Relaxed structures from a DFT study of an O vacancy near the interface of SiO2 on the polar faces of GaN

They can include metastable forms and reference structures, such as a clean host or a free molecule. Learned potentials proposed many of the starting structures, and made any amorphous part.

A reaction's end (FGa79H7N75O72Si33), relaxed in r2SCAN:
267
Lattice="11.4786 0 0 -0.4415 11.4701 0 0.483 -0.349 25.1699" pbc="T T T"
N 2.308 8.863 0.432
N 8.469 7.215 0.495
N 4.592 11.136 0.599
N 9.385 4.198 0.698
N 6.253 4.898 0.74
N 3.227 5.751 0.714
N 0.124 6.497 0.717
N 5.419 8.028 0.68
N 1.89 0.48 0.839
N 1.013 3.484 0.848
N 10.713 9.58 0.821
N 7.721 10.373 0.838
N 10.315 1.205 0.906
N 7.199 1.941 0.894
N 4.114 2.738 0.965
Ga 4.077 9.365 1.214
Ga 8.019 5.45 1.264
Ga 1.885 7.079 1.268
Ga 10.258 7.751 1.253
Ga 7.206 8.562 1.317
Ga 1.034 10.106 1.313
Ga 6.757 0.129 1.386
Ga 3.718 0.899 1.356
Ga 8.978 2.447 1.439
Ga 2.766 4.012 1.436
Ga 11.126 4.755 1.364
Ga 5.002 6.22 1.37
Ga 0.566 1.718 1.501
Ga 5.883 3.203 1.523
Ga 9.455 10.904 1.492
N 1.899 7.057 3.25
N 10.252 7.785 3.243
N 4.092 9.328 3.216
N 6.752 0.129 3.345
N 3.678 0.899 3.333
N 11.148 4.733 3.321
N 8.06 5.505 3.254
N 4.987 6.266 3.311
N 7.192 8.545 3.273
N 1.023 10.08 3.277
N 0.584 1.686 3.421
N 8.952 2.446 3.39
N 5.869 3.2 3.437
N 2.767 3.987 3.369
N 9.419 10.854 3.415
Ga 3.217 5.78 3.95
Ga 0.121 6.532 3.907
Ga 8.508 7.27 3.936
Ga 5.415 8.06 3.921
Ga 2.349 8.826 3.932
Ga 10.744 9.549 3.948
Ga 1.911 0.384 3.97
Ga 10.289 1.177 4.029
Ga 7.191 1.908 4.011
Ga 4.084 2.688 4.004
Ga 1 3.482 4
Ga 9.376 4.249 3.965
Ga 6.317 5.006 3.98
Ga 7.637 10.323 3.971
Ga 4.543 11.087 3.963
N 1.894 0.379 5.925
N 7.175 1.914 5.947
N 0.998 3.461 5.932
N 9.372 4.244 5.915
N 6.305 5.003 5.927
N 3.228 5.765 5.896
N 0.128 6.524 5.88
N 8.506 7.279 5.9
N 5.425 8.053 5.896
N 2.35 8.83 5.895
N 10.749 9.558 5.903
N 7.637 10.323 5.928
N 4.545 11.089 5.928
N 10.288 1.162 5.975
N 4.077 2.692 5.954
Ga 8.94 2.45 6.542
Ga 11.149 4.731 6.534
Ga 1.908 7.041 6.512
Ga 10.271 7.792 6.542
Ga 6.756 0.126 6.573
Ga 3.65 0.891 6.564
Ga 0.596 1.67 6.575
Ga 5.859 3.215 6.556
Ga 2.751 3.995 6.559
Ga 8.055 5.509 6.592
Ga 4.984 6.273 6.573
Ga 7.188 8.547 6.573
Ga 4.11 9.31 6.581
Ga 1.016 10.079 6.586
Ga 9.416 10.817 6.554
N 1.932 7.043 8.442
N 6.764 0.126 8.531
N 3.64 0.89 8.517
N 0.61 1.657 8.535
N 8.922 2.442 8.47
N 5.845 3.216 8.501
N 2.72 4.003 8.5
N 11.143 4.707 8.477
N 4.99 6.266 8.536
N 10.263 7.793 8.496
N 7.197 8.55 8.539
N 9.436 10.801 8.506
N 8.036 5.501 8.555
N 4.123 9.305 8.558
N 1.017 10.082 8.568
Ga 10.27 1.163 9.029
Ga 0.16 6.514 9.004
Ga 7.164 1.936 9.136
Ga 4.05 2.718 9.066
Ga 9.374 4.21 9.13
Ga 4.545 11.121 9.137
Ga 0.978 3.451 9.191
Ga 6.266 4.973 9.232
Ga 3.216 5.765 9.182
Ga 8.512 7.276 9.203
Ga 5.46 8.019 9.212
Ga 2.332 8.789 9.172
Ga 10.749 9.534 9.228
Ga 7.674 10.331 9.18
Ga 1.908 0.382 9.251
N 10.235 1.172 10.907
N 3.986 2.745 10.949
N 0.226 6.513 10.867
N 7.123 1.94 11.084
N 9.358 4.192 11.068
N 3.229 5.754 11.106
N 2.369 8.792 11.134
N 7.739 10.355 11.13
N 4.533 11.138 11.118
N 0.901 3.42 11.215
N 6.219 4.938 11.236
N 8.507 7.259 11.18
N 5.487 8.039 11.232
N 1.927 0.384 11.327
N 10.793 9.475 11.273
Ga 4.132 9.328 11.504
Ga 11.105 4.834 11.603
Ga 6.798 0.147 11.716
Ga 0.434 1.564 11.72
Ga 8.919 2.405 11.672
Ga 5.72 3.107 11.723
Ga 10.348 7.581 11.682
Ga 9.536 10.895 11.698
Ga 3.749 1.037 11.753
Ga 2.721 3.986 11.796
Ga 8.015 5.435 11.761
Ga 1.892 6.979 11.8
Ga 4.926 6.248 11.947
Ga 7.271 8.604 11.901
Ga 1.089 10.011 11.996
O 10.615 6.041 13.045
O 10.939 0.313 13.21
O 4.879 2.031 13.209
H 2.741 3.902 13.318
H 1.663 6.879 13.303
O 8.903 1.965 13.433
O 8.167 5.271 13.549
O 6.173 11.273 13.453
O 7.391 8.918 13.699
O 4.879 6.302 13.774
O 1.389 9.7 13.766
Si 9.586 5.574 14.229
Si 9.794 0.917 14.268
Si 7.05 10.335 14.422
Si 4.962 2.401 14.815
O 3.253 8.048 14.793
O 8.471 11.108 14.767
O 6.072 3.603 14.882
O 10.138 4.243 14.934
Si 2.366 9.388 15.005
O 3.459 10.606 15.046
Si 3.984 6.632 15.078
O 9.564 6.85 15.221
O 2.862 5.457 15.267
O 3.526 2.894 15.361
O 10.543 1.682 15.479
O 1 3.433 15.607
O 5.421 1.161 15.73
O 6.065 10.208 15.723
Si 10.905 3.213 15.906
Si 2.484 4.015 15.89
O 7.362 5.824 16.038
Si 4.702 11.052 15.996
Si 6.782 4.293 16.167
Si 8.507 6.941 16.421
O 1.612 9.225 16.435
O 4.801 6.768 16.516
O 7.924 3.291 16.707
F 0.308 6.003 16.659
O 8.171 8.515 16.678
O 10.598 9.608 16.95
O 5.623 4.423 17.305
O 10.388 3.384 17.454
O 2.555 4.159 17.485
H 0.619 5.833 17.533
Si 9.074 9.58 17.521
O 4.218 10.816 17.518
Si 0.578 9.317 17.673
O 8.239 10.964 17.677
Si 5.285 5.926 17.838
O 9.128 6.475 17.847
Si 8.862 3.217 18.035
O 0.976 10.647 18.572
O 6.612 6.418 18.681
O 8.642 1.825 18.804
Si 2.721 4.931 18.874
O 4.064 5.837 18.895
Si 4.918 -0.118 19.02
Si 8.075 0.324 18.956
O 1.441 5.972 19.018
Si 8.154 5.977 19.05
O 6.479 0.291 19.072
O 8.392 4.37 19.087
O 9.367 9.156 19.067
O 4.064 1.25 19.262
Si 0.966 7.524 19.431
O 2.831 3.723 19.934
Si 1.231 -0.148 20.046
O 4.069 10.132 20.035
O 2.277 8.165 20.146
O 1.666 1.409 20.17
Si 3.125 2.155 20.244
O 8.172 11.107 20.331
O 8.62 6.646 20.438
Si 9.444 10.124 20.378
O 11.231 7.267 20.527
O 10.725 11.105 20.459
Si 2.902 9.444 20.938
O 1.726 10.544 21.107
Si 9.787 7.413 21.265
O 9.481 8.99 21.514
O 3.929 2.233 21.646
O 5.328 0.065 22.328
O 3.254 8.916 22.439
Si 4.813 1.513 22.784
O 9.688 6.777 22.785
O 5.732 8.981 23.407
O 6.045 2.262 23.541
O 4.93 4.493 23.495
O 11.07 4.606 23.537
O 1.132 7.658 23.498
O 9.783 2.244 23.61
O 8.376 4.44 23.628
O 2.337 5.057 23.554
O 6.985 6.579 23.633
O 1.116 1.188 23.716
O 7.791 -0.239 23.788
O 4.285 6.928 23.799
O 8.329 8.641 23.83
Si 2.309 8.705 23.766
Ga 5.598 10.727 23.77
O 9.913 10.664 23.82
O 3.687 1.081 23.937
Ga 0.773 5.911 23.929
Si 8.549 7.054 23.915
O 1.679 10.21 23.864
Si 9.801 3.782 24.044
Ga 6.612 4.021 23.958
Ga 10.853 0.905 24.104
Si 3.785 5.399 24.087
Si 5.749 7.575 24.078
Si 2.317 0.294 24.248
Si 8.447 10.178 24.236
H 7.656 1.559 25.038
H 1.506 3.081 24.994
H 11.14 9.349 24.974
H 4.671 2.409 25.119

A reaction's end (FGa79H7N75O72Si33), relaxed in r2SCAN:
267
Lattice="11.4786 0 0 -0.4415 11.4701 0 0.483 -0.349 25.1699" pbc="T T T"
N 2.246 8.836 0.402
N 8.379 7.217 0.517
N 4.532 11.1 0.612
N 9.307 4.175 0.695
N 6.185 4.866 0.744
N 3.151 5.712 0.715
N 0.042 6.466 0.696
N 5.341 7.991 0.694
N 1.83 0.441 0.802
N 0.941 3.451 0.837
N 10.65 9.554 0.801
N 7.655 10.328 0.813
N 10.247 1.173 0.894
N 7.134 1.909 0.896
N 4.045 2.709 0.97
Ga 1.807 7.048 1.24
Ga 10.188 7.727 1.242
Ga 4.001 9.33 1.213
Ga 3.651 0.869 1.348
Ga 11.053 4.726 1.349
Ga 7.945 5.427 1.268
Ga 7.121 8.539 1.343
Ga 0.971 10.072 1.291
Ga 6.703 0.098 1.385
Ga 8.912 2.42 1.431
Ga 2.69 3.977 1.438
Ga 4.926 6.18 1.372
Ga 0.502 1.681 1.479
Ga 5.817 3.17 1.526
Ga 9.386 10.872 1.476
N 1.823 7.029 3.231
N 10.174 7.762 3.229
N 4.018 9.301 3.211
N 6.687 0.106 3.342
N 3.605 0.876 3.322
N 11.072 4.706 3.311
N 7.985 5.483 3.258
N 4.914 6.237 3.309
N 7.115 8.525 3.285
N 0.948 10.058 3.257
N 0.512 1.659 3.402
N 8.881 2.422 3.382
N 5.8 3.176 3.439
N 2.692 3.96 3.367
N 9.34 10.829 3.401
Ga 3.142 5.754 3.94
Ga 0.043 6.508 3.887
Ga 8.434 7.247 3.937
Ga 5.337 8.029 3.919
Ga 2.271 8.798 3.912
Ga 10.666 9.526 3.929
Ga 4.473 11.065 3.946
Ga 1.839 0.362 3.957
Ga 10.216 1.153 4.012
Ga 7.123 1.887 4.015
Ga 4.014 2.665 3.999
Ga 0.925 3.455 3.99
Ga 9.301 4.223 3.963
Ga 6.241 4.983 3.986
Ga 7.564 10.301 3.98
N 1.819 0.368 5.912
N 4.01 2.676 5.947
N 0.923 3.442 5.924
N 9.291 4.219 5.917
N 6.225 4.988 5.935
N 3.159 5.74 5.885
N 0.042 6.506 5.86
N 8.427 7.257 5.902
N 5.348 8.025 5.886
N 2.27 8.806 5.873
N 10.662 9.538 5.882
N 7.557 10.302 5.938
N 4.472 11.075 5.905
N 10.208 1.139 5.958
N 7.105 1.902 5.954
Ga 3.583 0.877 6.546
Ga 11.071 4.715 6.518
Ga 1.827 7.007 6.478
Ga 10.191 7.776 6.533
Ga 4.04 9.295 6.544
Ga 0.93 10.061 6.543
Ga 9.34 10.802 6.548
Ga 6.674 0.116 6.57
Ga 0.506 1.653 6.565
Ga 8.874 2.423 6.558
Ga 5.785 3.203 6.566
Ga 2.682 3.973 6.552
Ga 7.975 5.489 6.596
Ga 4.905 6.257 6.59
Ga 7.101 8.518 6.576
N 1.846 6.997 8.398
N 6.678 0.128 8.526
N 3.58 0.886 8.496
N 0.505 1.648 8.521
N 8.867 2.412 8.496
N 5.775 3.219 8.518
N 2.659 3.982 8.494
N 11.064 4.699 8.455
N 10.176 7.785 8.5
N 7.095 8.516 8.544
N 4.048 9.3 8.499
N 0.92 10.069 8.513
N 9.353 10.783 8.505
N 7.952 5.486 8.559
N 4.907 6.261 8.565
Ga 0.078 6.501 8.988
Ga 2.261 8.762 9.05
Ga 10.194 1.12 9.097
Ga 7.094 1.94 9.144
Ga 3.987 2.708 9.084
Ga 9.301 4.203 9.121
Ga 7.577 10.306 9.131
Ga 4.461 11.088 9.129
Ga 1.829 0.378 9.165
Ga 0.907 3.446 9.16
Ga 3.132 5.747 9.188
Ga 8.424 7.257 9.21
Ga 10.667 9.529 9.206
Ga 6.188 4.973 9.274
Ga 5.338 8.034 9.253
N 0.127 6.502 10.854
N 2.258 8.742 10.934
N 10.178 1.081 11.011
N 3.938 2.74 10.986
N 9.29 4.195 11.047
N 7.073 1.962 11.095
N 0.853 3.432 11.144
N 3.138 5.743 11.129
N 7.609 10.315 11.056
N 4.454 11.116 11.113
N 1.869 0.388 11.165
N 8.427 7.246 11.2
N 6.145 4.954 11.305
N 5.324 8.085 11.28
N 10.717 9.486 11.374
Ga 6.703 0.147 11.626
Ga 3.65 0.999 11.647
Ga 11.043 4.804 11.583
Ga 0.441 1.612 11.715
Ga 8.878 2.409 11.668
Ga 1.796 7.006 11.736
Ga 10.273 7.564 11.694
Ga 3.894 9.361 11.698
Ga 9.34 10.816 11.747
Ga 5.66 3.107 11.81
Ga 2.641 3.975 11.815
Ga 7.963 5.416 11.817
Ga 1.11 10.037 11.767
Ga 7.142 8.587 11.855
Ga 4.824 6.283 11.978
O 10.655 5.948 13.078
O 2.537 9.915 13.188
O 4.879 2.171 13.332
H 2.603 3.872 13.344
H 1.605 7.152 13.254
O 6.832 0.055 13.402
O 11.602 0.997 13.413
O 9.205 2.277 13.442
O 8.215 5.26 13.604
O 7.45 9.035 13.614
O 4.729 6.534 13.8
O 8.957 11.159 13.925
Si 10.173 1.206 14.141
Si 7.368 10.54 14.189
Si 9.637 5.542 14.29
Si 2.837 9.652 14.791
Si 5.005 2.506 14.935
O 6.137 3.692 14.987
O 4.23 10.418 14.996
O 3.044 8.099 15.134
O 10.168 4.313 15.178
Si 3.909 6.713 15.181
O 9.679 6.867 15.237
O 2.823 5.499 15.305
O 3.594 3.001 15.58
O 10.462 1.706 15.654
O 1.624 10.302 15.655
O 6.774 10.65 15.697
O 5.506 1.26 15.848
O 1.01 3.452 15.825
Si 5.246 11.131 16.031
Si 10.908 3.218 16.105
Si 2.487 4.098 16.052
O 7.491 5.857 16.101
Si 6.881 4.336 16.271
O 4.851 6.809 16.545
Si 8.665 6.954 16.48
O 10.621 10.098 16.59
O 8.414 8.548 16.728
O 7.959 3.282 16.854
Si 0.722 10.022 16.968
O 5.728 4.511 17.398
F 1.051 8.539 17.391
Si 9.3 9.697 17.468
O 4.816 10.62 17.504
O 2.465 4.483 17.607
O 10.403 3.338 17.659
O 8.401 10.995 17.804
Si 5.403 6.028 17.884
O 9.27 6.426 17.887
Si 8.864 3.184 18.208
O 1.122 10.986 18.203
H 0.532 6.708 18.609
O 6.756 6.537 18.685
O 9.882 9.197 18.904
O 8.614 1.803 19.013
O 4.225 5.918 18.977
Si 3.101 4.746 19.053
Si 8.263 6.007 19.095
Si 4.811 10.928 19.101
Si 8.293 0.222 19.173
O 8.405 4.39 19.208
O 4.326 0.751 19.345
O 6.748 -0.073 19.448
O 3.752 3.348 19.456
Si 1.516 -0.096 19.794
Si 1.145 6.668 19.928
O 4.284 9.61 19.924
O 1.97 1.441 20.031
Si 3.531 1.916 20.123
O 1.975 5.275 20.083
O 2.165 7.917 20.127
Si 9.888 10.026 20.315
O 11.067 11.119 20.345
O 8.572 10.952 20.428
O 8.757 6.7 20.463
O 2.01 10.455 20.721
Si 2.965 9.158 20.797
O 11.413 6.639 21.029
Si 9.964 7.236 21.404
O 10.006 8.858 21.417
O 4.091 2.17 21.606
O 5.272 -0.033 22.368
O 3.185 8.761 22.364
Si 4.836 1.442 22.817
O 9.643 6.711 22.918
O 5.645 8.924 23.424
O 4.847 4.387 23.529
O 11.019 4.53 23.541
O 1.045 7.65 23.525
O 6.056 2.18 23.592
O 9.705 2.195 23.618
O 8.302 4.382 23.615
O 2.261 5.028 23.552
O 1.06 1.154 23.698
O 6.924 6.545 23.661
O 8.276 8.636 23.722
Si 2.257 8.669 23.713
O 7.728 -0.265 23.787
O 4.235 6.847 23.792
O 1.713 10.209 23.75
O 9.86 10.634 23.801
Ga 5.549 10.661 23.814
O 3.636 1.104 23.92
Ga 0.686 5.88 23.891
Si 9.727 3.738 24.039
Ga 6.553 3.963 23.971
Si 8.464 7.059 23.956
Ga 10.801 0.873 24.091
Si 3.714 5.331 24.09
Si 5.673 7.521 24.096
Si 2.282 0.278 24.211
Si 8.391 10.153 24.21
H 7.58 1.532 25.039
H 1.438 3.06 24.983
H 11.071 9.315 24.953
H 4.591 2.389 25.125

A reaction's end (FGa79H7N75O72Si33), relaxed in r2SCAN:
267
Lattice="11.4786 0 0 -0.4415 11.4701 0 0.483 -0.349 25.1699" pbc="T T T"
N 2.309 8.857 0.43
N 8.469 7.21 0.493
N 4.593 11.131 0.6
N 9.384 4.194 0.7
N 6.252 4.894 0.74
N 3.227 5.746 0.715
N 0.123 6.492 0.717
N 5.419 8.023 0.68
N 1.89 0.475 0.84
N 1.012 3.48 0.848
N 10.713 9.576 0.822
N 7.721 10.369 0.841
N 10.315 1.201 0.906
N 7.198 1.937 0.895
N 4.113 2.735 0.966
Ga 4.077 9.36 1.211
Ga 8.018 5.447 1.262
Ga 1.885 7.076 1.265
Ga 10.257 7.746 1.25
Ga 7.206 8.557 1.314
Ga 1.035 10.1 1.31
Ga 6.757 0.124 1.386
Ga 3.718 0.895 1.353
Ga 8.978 2.443 1.438
Ga 2.766 4.009 1.436
Ga 11.125 4.751 1.362
Ga 5.002 6.216 1.369
Ga 0.566 1.714 1.499
Ga 5.882 3.2 1.522
Ga 9.456 10.9 1.491
N 1.898 7.054 3.25
N 10.251 7.783 3.242
N 4.092 9.325 3.217
N 6.751 0.126 3.346
N 3.677 0.897 3.333
N 11.147 4.73 3.321
N 8.06 5.503 3.254
N 4.987 6.264 3.311
N 7.191 8.542 3.272
N 1.022 10.077 3.276
N 0.583 1.683 3.421
N 8.952 2.443 3.39
N 5.868 3.198 3.437
N 2.766 3.985 3.37
N 9.418 10.851 3.416
Ga 3.216 5.778 3.948
Ga 0.12 6.53 3.905
Ga 8.507 7.268 3.935
Ga 5.415 8.057 3.92
Ga 2.349 8.823 3.93
Ga 10.744 9.547 3.946
Ga 1.911 0.381 3.968
Ga 10.289 1.175 4.027
Ga 7.19 1.906 4.01
Ga 4.083 2.685 4.003
Ga 1 3.48 3.998
Ga 9.375 4.247 3.963
Ga 6.316 5.004 3.979
Ga 7.636 10.32 3.97
Ga 4.543 11.084 3.962
N 1.894 0.378 5.924
N 7.174 1.913 5.947
N 0.997 3.46 5.931
N 9.371 4.244 5.915
N 6.304 5.002 5.928
N 3.227 5.764 5.897
N 0.127 6.523 5.88
N 8.505 7.278 5.901
N 5.425 8.052 5.896
N 2.349 8.829 5.896
N 10.748 9.557 5.903
N 7.636 10.322 5.928
N 4.544 11.088 5.929
N 10.287 1.161 5.975
N 4.075 2.691 5.955
Ga 8.939 2.45 6.54
Ga 11.148 4.731 6.532
Ga 1.906 7.04 6.51
Ga 10.27 7.791 6.541
Ga 6.755 0.125 6.572
Ga 3.649 0.89 6.562
Ga 0.595 1.669 6.573
Ga 5.857 3.214 6.555
Ga 2.75 3.994 6.558
Ga 8.054 5.509 6.591
Ga 4.983 6.272 6.571
Ga 7.187 8.546 6.573
Ga 4.11 9.309 6.58
Ga 1.015 10.078 6.584
Ga 9.415 10.816 6.552
N 1.929 7.044 8.442
N 6.763 0.128 8.53
N 3.639 0.891 8.517
N 0.608 1.657 8.534
N 8.922 2.444 8.468
N 5.843 3.218 8.503
N 2.717 4.004 8.5
N 11.142 4.708 8.476
N 4.988 6.266 8.537
N 10.261 7.793 8.498
N 7.195 8.55 8.542
N 9.434 10.801 8.506
N 8.034 5.503 8.556
N 4.122 9.306 8.56
N 1.015 10.083 8.567
Ga 10.268 1.164 9.025
Ga 0.158 6.514 9.005
Ga 7.164 1.938 9.133
Ga 4.048 2.72 9.065
Ga 9.373 4.212 9.127
Ga 4.545 11.122 9.135
Ga 1.905 0.383 9.248
Ga 0.975 3.452 9.19
Ga 6.265 4.975 9.232
Ga 3.213 5.765 9.179
Ga 8.51 7.277 9.206
Ga 5.459 8.019 9.214
Ga 2.33 8.79 9.169
Ga 10.747 9.535 9.226
Ga 7.673 10.332 9.178
N 10.232 1.173 10.904
N 0.223 6.515 10.87
N 3.983 2.749 10.95
N 7.124 1.945 11.083
N 9.357 4.195 11.064
N 3.225 5.756 11.104
N 2.367 8.795 11.131
N 7.738 10.357 11.13
N 4.534 11.14 11.12
N 0.898 3.421 11.216
N 6.216 4.942 11.241
N 8.505 7.261 11.186
N 5.483 8.038 11.24
N 1.926 0.387 11.323
N 10.791 9.477 11.275
Ga 4.129 9.331 11.501
Ga 11.101 4.835 11.605
Ga 6.798 0.151 11.713
Ga 3.746 1.038 11.747
Ga 0.431 1.565 11.72
Ga 8.919 2.41 11.669
Ga 5.719 3.11 11.72
Ga 10.347 7.584 11.687
Ga 9.536 10.899 11.696
Ga 2.716 3.989 11.795
Ga 8.014 5.435 11.763
Ga 1.89 6.984 11.793
Ga 4.919 6.247 11.948
Ga 7.27 8.609 11.903
Ga 1.088 10.015 11.994
O 10.617 6.039 13.053
O 10.951 0.327 13.205
O 4.882 2.039 13.206
H 2.727 3.929 13.32
H 1.663 6.889 13.299
O 8.925 1.991 13.435
O 6.631 -0.163 13.456
O 8.174 5.25 13.548
O 7.379 8.935 13.7
O 4.831 6.275 13.784
O 1.397 9.709 13.762
Si 9.581 5.586 14.237
Si 9.809 0.933 14.265
Si 7.057 10.357 14.422
Si 4.972 2.413 14.807
O 3.225 8.047 14.831
O 8.486 11.122 14.759
O 6.083 3.608 14.881
O 10.142 4.283 14.987
Si 2.364 9.417 15.012
O 3.485 10.609 15.018
Si 3.977 6.644 15.097
O 9.52 6.881 15.2
O 3.533 2.934 15.332
O 2.781 5.503 15.316
O 10.563 1.698 15.474
O 5.407 1.178 15.736
O 0.992 3.48 15.657
O 6.078 10.235 15.726
H 1.386 6.301 15.762
Si 10.896 3.222 15.936
Si 2.493 4.005 15.931
O 7.348 5.829 16.035
Si 4.705 11.064 15.994
Si 6.787 4.293 16.173
F 0.569 6.57 16.155
Si 8.488 6.951 16.421
O 1.621 9.31 16.443
O 4.791 6.747 16.526
O 7.931 3.295 16.713
O 8.15 8.52 16.7
O 10.589 9.594 16.939
O 5.627 4.413 17.31
O 10.384 3.37 17.48
O 2.618 4.143 17.509
Si 9.074 9.582 17.528
O 4.207 10.82 17.508
Si 0.569 9.305 17.675
O 8.242 10.97 17.681
O 9.131 6.463 17.83
Si 5.284 5.91 17.858
Si 8.855 3.215 18.053
O 0.935 10.635 18.593
O 6.619 6.417 18.674
O 8.622 1.824 18.818
Si 2.711 4.936 18.903
O 4.074 5.825 18.918
Si 4.905 -0.12 19.016
Si 8.065 0.319 18.961
Si 8.162 5.979 19.046
O 6.469 0.281 19.065
O 8.388 4.371 19.098
O 1.461 5.956 19.078
O 9.377 9.168 19.073
O 4.055 1.248 19.259
Si 0.961 7.489 19.403
O 2.83 3.717 19.953
O 4.057 10.133 20.03
Si 1.215 -0.15 20.063
O 2.254 8.183 20.12
O 1.658 1.406 20.173
Si 3.117 2.15 20.248
O 8.158 11.102 20.337
O 8.617 6.654 20.431
Si 9.439 10.127 20.391
O 11.223 7.276 20.515
O 10.711 11.117 20.497
Si 2.884 9.439 20.926
O 1.722 10.552 21.12
Si 9.789 7.415 21.259
O 9.468 8.988 21.521
O 3.927 2.218 21.649
O 5.332 0.058 22.329
O 3.245 8.904 22.427
Si 4.815 1.504 22.784
O 9.686 6.773 22.781
O 5.727 8.976 23.407
O 6.046 2.255 23.543
O 4.928 4.486 23.497
O 11.069 4.599 23.539
O 1.127 7.654 23.502
O 9.78 2.237 23.614
O 8.375 4.434 23.63
O 2.334 5.05 23.559
O 6.984 6.573 23.632
O 1.117 1.184 23.718
O 7.792 -0.243 23.792
O 4.283 6.922 23.799
O 8.324 8.636 23.835
Si 2.308 8.698 23.757
Ga 5.6 10.721 23.769
O 9.915 10.657 23.825
O 3.692 1.07 23.941
Ga 0.77 5.906 23.925
Si 8.549 7.048 23.91
O 1.681 10.204 23.866
Si 9.799 3.776 24.044
Ga 6.611 4.015 23.956
Ga 10.855 0.899 24.102
Si 3.784 5.393 24.087
Si 5.747 7.569 24.077
Si 2.318 0.287 24.247
Si 8.447 10.172 24.238
H 7.655 1.555 25.039
H 1.506 3.078 24.994
H 11.139 9.345 24.975
H 4.671 2.406 25.12
